DFT results

solid LaF$_{3}$ (space group P-3c1), etch reaction LaF3(s) + 3 Hacac(g) → La(acac)3(g) + 3 HF(g) / RPBE//r2SCAN+rVV10 (remark: only r2SCAN+rVV10 has a lab check's verdict) / overall reaction energy per removed atom 2.36 eV
aqueous [Mn(HO2)3(H2O)3]⁻, distorted octahedral, sextet, ligand bound by 2 O and 1 OH, protonated at O ×2 and coordinated O; ligand, in any protonation state: peroxide / ωB97M-V/SMD//B3LYP-D4 with no outer waters / highest occupied molecular orbital (HOMO) energy -7.896 eV / E$_{LUMO}$ (possibly a diffuse state) 0.818 eV / Gibbs energy of solvation in a continuum solvent -344.5 kJ mol⁻¹ / dipole moment about the center of mass 6.98 D
S substituting for Ni at the coincidence interface of Pnma NiSi(010) with Ta-terminated WC-type TaN(0001), 1 solute per 1.42 nm², 5:19 surface unit cell match, twist angle 7.4°, TaN strain 3.5% and -3% / r²SCAN (remark: this method missed its lab check; an idealized interface, with no sites tried inside the TaN; the host has moments that may be an artifact; the conductor would break within itself first) / Rice-Wang change in work of separation per solute atom, solute on the NiSi fracture surface (negative if embrittling) -2.47 eV / segregation-induced change in W$_{sep}$ per unit area (solute staying on the NiSi fracture surface) -0.28 J/m²
non-crystalline In-Ga oxide of metal composition In:Ga = 1:2, O atom (bonded to 1 In and 2 Ga; 3.16 Å from the defect) at an O vacancy (charge 0; the missing O was bonded to 2 In and 1 Ga; nearest metals Ga at 1.6 Å, In at 1.9 Å, In at 2.4 Å, Ga at 3.0 Å and Ga at 3.4 Å) / LAK on r2SCAN geometries (remark: such values missed their lab check; a learned potential made the glass) / ¹⁷O quadrupolar coupling constant C_Q 4.59 MHz
α-quartz SiO$_{2}$(0001) surface with 9.7 geminal OH groups per nm², etch step (*O)2SiF2 + PF3(g) → (*O)SiF3 + *OPF2 (PF3 breaking the Si-O back bond), computational cell spanning 1.44 nm² in the surface plane / r2SCAN+rVV10 / zero-point energy term ΔZPE in the reaction barrier from the adsorbed state -0.01 eV / ZPE(TS) − ZPE(separated reactants) 0.00 eV / ZPE correction to E$_{ads}$ (before reaction) 0.02 eV / zero-point vibrational energy (ZPVE) contribution to the reaction energy from isolated reactants to product 0.06 eV
gaseous CuCp(py), name: (cyclopentadienyl)(pyridine)copper / PBE0-D3(BJ)//ωB97X-D3(BJ) (remark: not checked against measurements) / VEA 0.19 eV / adiabatic electron affinity E$_{ea}$ 0.60 eV / VDE of the anion 0.79 eV
zinc-blende SiGe (space group F-43m), Ta on Si's site, an ordered alloy, in its lowest form at each charge / HSE06 (remark: not checked against measurements) / shift of the defect formation energy on -1.5% hydrostatic volume change, q = -1, Fermi level pinned at the valence band maximum 92 meV / shift of the defect formation energy on +1.5% hydrostatic volume change, q = -1, Fermi level pinned at the valence band maximum -90 meV / formation energy relative to the unstrained crystal at -2% biaxial strain in the (001) plane, most stable orientation, defect charge -1, Fermi energy at the valence band edge 34 meV / formation energy relative to the unstrained crystal at +2% biaxial strain in the (001) plane, most stable orientation, defect charge -1, Fermi energy at the valence band edge -346 meV / E$_{form}$(ε = -1%) − E$_{form}$(ε = 0), uniaxial σ ∥ [110], q = -1, E$_{F}$ = E$_{V}$, lowest-energy orientation -37 meV / E$_{form}$(ε = +1%) − E$_{form}$(ε = 0), uniaxial σ ∥ [110], q = -1, E$_{F}$ = E$_{V}$, lowest-energy orientation -82 meV
nitrogen-containing SiO$_{2}$ on the ±(0001) surfaces of 4H-SiC, Si atom (bonded to 1 H at 1.75 Å and 3 C at 1.82 to 1.86 Å; bonded to the added H; 6.0 Å into the 4H-SiC from the interface at the Si face (0001) of 4H-SiC) at interstitial H (charge +1; 4.5 Å into the 4H-SiC from the interface at the Si face (0001) of 4H-SiC) in a stack / HSE06 ΔSCF (remark: atoms' shifts narrowly missed their lab check; one small model of the interface; the frozen core made Si's shifts 12% too large in test molecules) / Si 2p binding energy shift with respect to the same atom without the defect 1.14 eV
clean Mo(110) surface, Mo(C6H6)2 adsorbed on a full inhibitor layer of aniline (bound by aniline → C6H6N* + ½ H2; 2.6 per nm²), less one molecule per cell,, cell footprint 1.54 nm² / r2SCAN+rVV10 (remark: not checked against measurements; a structure isn't fully relaxed) / energy of molecular adsorption, with negative values meaning bound -1.59 eV
(110)-oriented SrTiO$_{3}$/SrZrO$_{3}$ perovskite superlattice, period of 1 + 1 cation layers, stress-free P21 structure, a ≤ b in pseudocubic notation / LDA (remark: the same calculation in PBEsol on the r2SCAN+rVV10 structure missed its lab check) / optical dielectric constant along the a axis 5.20 / electronic dielectric constant ε$_{∞}$ along b 5.23 / optical-frequency dielectric constant for E ∥ c 4.90
EI fragmentation NbO(NH$_{2}$)$_{3}$ + e⁻ → [NH$_{2}$]⁺ + NbO(NH$_{2}$)$_{2}$ + 2e⁻ (gas phase) / B2GP-PLYP-D3(BJ)//ωB97X-D3(BJ) (remark: not checked against measurements; a structure keeps a stray imaginary mode) / thermochemical threshold E$_{th}$(0 K) 15.13 eV
InGaZnO$_{4}$ quenched into the amorphous state at 3 K ps⁻¹, In atom (neighbours O at 2.05, 2.08, 2.16, 2.19 and 2.29 Å; nearest metal In at 3.14 Å; 4.93 Å from the defect) at an O vacancy (charge +1; the missing O was bonded to 1 In, 1 Ga and 2 Zn; nearest metals Ga at 1.8 Å, Zn at 1.9 Å, In at 2.5 Å, Zn at 2.8 Å and Ga at 3.6 Å) / LAK on r2SCAN geometries (remark: not checked against measurements; a learned potential made the glass; it may ionize in a larger cell; the isotropic part lacks core polarization; this form is never the stable one in HSE06) / isotropic part of the ¹¹⁵In hyperfine tensor 162 MHz / ¹¹⁵In HFCC (smallest-magnitude principal component) 159 MHz / second-strongest principal hyperfine coupling to the indium-115 nucleus 159 MHz / largest-magnitude principal value of the ¹¹⁵In hyperfine tensor 169 MHz
Y-doped polar orthorhombic ZrO$_{2}$ (Pca2₁) with Y on 12.5% of cation sites and charge-compensating vacancies on 3.12% of O sites, single-domain (111) epitaxial film at 0% in-plane biaxial strain, single Zr$_{28}$Y$_{4}$O$_{62}$ SQS, 1 ∥ long axis, 3 ∥ polarization defined relative to the fluorite phase / r²SCAN (remark: not checked against measurements; a more distorted form of the stress-free polar phase is lower) / piezoelectric coefficient e$_{33}$ -0.74 C m⁻² / piezoelectric coefficient e$_{31}$ -0.58 C m⁻² / piezoelectric coefficient e$_{32}$ -1.15 C m⁻² / piezoelectric coefficient e$_{15}$ -0.02 C m⁻² / piezoelectric coefficient e$_{24}$ 0.78 C m⁻²
CHCHCHC(a) → CCHCHC(a) + H(a) on the Si-terminated (10$\bar{1}$2) face of NbSi$_{2}$ / r2SCAN+rVV10//rev-vdW-DF2 (remark: not checked against measurements) / reaction energy with each species adsorbed separately -0.05 eV
O vacancy holding one H in amorphous Ga-Zn oxide (Ga:Zn = 2:1), average of 4 sites, each surrounded by 2 Ga + 2 Zn / HSE06 (remark: a learned potential made the glass; not checked against measurements; the RPA puts such levels lower in energy; some of its traps are shallow in r2SCAN, and may ionise in a larger cell) / (-/+) defect level below the bottom of the conduction band -0.45 eV / thermodynamic transition level ε(+1/-1) measured downwards from the CBM, after any downhill hop in each charge state -0.52 eV
the gas-phase dissociative ionization e⁻ + GaHMeCl → GaMeCl⁺ + H + 2 e⁻ / r2SCAN-D4//ωB97X-D3(BJ) (remark: not checked against measurements) / thermochemical threshold E$_{th}$(0 K) 10.29 eV
amorphous Al$_{2}$O$_{3}$ surface with an OH density of 7.2 nm⁻², reaction O-H* + Ru(EtCp)2 → O-Ru(EtCp)* + EtCpH (Ru(EtCp)2 = bis(ethylcyclopentadienyl)ruthenium) at a full inhibitor layer of ethanol (bound by EtOH + OH* → C2H5O* + H2O; 5.4 per nm²), cell footprint 1.11 nm² / rev-vdW-DF2//r2SCAN+rVV10 (remark: not checked against measurements; one patch of a glass that a learned potential made; the slab has a lower form) / E(separated products) − E(separated reactants) 2.83 eV
the reaction MoO(NH)Cl3* + H* → MoO(NH)Cl2* + HCl* on Mo/N-terminated β-Mo2N(001) / harmonic transition-state theory on optB88-vdW//rev-vdW-DF2 (remark: the same calculation in rev-vdW-DF2 missed its lab check on barriers; a much lower path may exist; only an estimate, as no saddle converged) / log10 k$_{fwd}$ (s⁻¹ per site, unit coverages) at 200 °C -5.7 / log10 k$_{fwd}$ (s⁻¹ per site, unit coverages) at 300 °C -2.3 / log10 k$_{fwd}$ (s⁻¹ per site, unit coverages) at 400 °C 0.1
bilayer of MoSSe (S-Mo-Se from the bottom) in AbA CbC stacking, stacking listed bottom to top, anions in uppercase / LDA (remark: not checked against measurements) / relative energy with respect to AbA BaB stacking 30.00 meV per unit cell / d$_{int}$ (distance between the layers' facing atomic planes) 3.086 Å / ΔV (top vacuum − bottom vacuum) 1296.1 mV / frequency of the shearing vibration between rigid layers 14.5 cm^-1 / rigid-layer compressional mode frequency 28.2 cm^-1
an O vacancy near the interface of amorphous Al2O3 on amorphous InGaZn4O7, 2.2 Å into the amorphous InGaZn4O7 from interface 1 / HISS (remark: one site in one model; a metastable level in HSE06; the same calculation in HSE06 missed its lab check) / (+1/0) charge transition level above the VBM of amorphous InGaZn$_{4}$O$_{7}$ 2.25 eV
first transition state in the aqueous oxidation of the In-As bond of InCl2(H2O)-AsH2 (a cluster model of InAs) by H2O2, 3 further explicit waters, etchant at 1 mol/L, multistep oxidation; at this point: As-O forms, O-O breaks and 3 H transfers / ωB97M-V/SMD//B3LYP-D4 (remark: probably too high, as this functional overestimates saddles with a long O-O bond) / WBI(In–As_leaving) 0.87 / IAO charge on the central In atom 1.07 e / IAO partial charge of the leaving arsenic atom 0.05 e
non-crystalline In-Zn oxide of metal composition In:Zn = 5:1, O atom (bonded to 4 In at 2.12 to 2.22 Å), sample 1, generated by quenching, no defect introduced / LAK on r2SCAN geometries (remark: such values missed their lab check; a learned potential made the glass) / ¹⁷O quadrupolar coupling constant C_Q 0.73 MHz
reconstructed clean β-Ga$_{2}$O$_{3}$(010) surface after replacement of 2.9 O atoms per nm² with 2 Cl each, reaction O(surface) + 2 HCl(g) → 2 Cl(surface) + H2O(g), simulation cell with a 1.37 nm² cross-section parallel to the surface / RPBE//r2SCAN+rVV10 (remark: not checked against measurements; a rebuilt layer, which a real surface needn't reach) / average reaction energy from zero to this coverage -1.51 eV / mean reaction energy between 0.7 nm⁻² and this coverage -1.33 eV
RuO$_{4}$* dissociation to RuO$_{3}$* + O* on NH/Ru(0001) with 5.9 NH species/nm², 1.02 nm² of surface per periodic cell / optB88-vdW//rev-vdW-DF2 (remark: the same calculation in rev-vdW-DF2 missed its lab check on clean surfaces' barriers; an adsorbed state may be short-lived) / reaction barrier measured from the adsorbed reactant 0.03 eV